crystal; symmetry; theory; remark; energy of mixing from Zr2RuSi2 and Zr2PtSi2 in the Immm structure [meV/atom]
Zr₆Ru₂PtSi₆; #71; vdW-DF2; doubtful: it includes the strain energy of another functional's geometry; 5.237
Zr6RuPt2Si6; Immm; vdW-DF2; doubtful: it includes the strain energy of another functional's geometry; 4.872